Calculated properties

Calculations on tetragonal Y4Sb2PBi (P4/mmm) with DFT-PBEsol yield an energy of mixing from Y4Sb3Bi and Y4P3Bi in the Pm-3m structure of 45.35 meV/atom.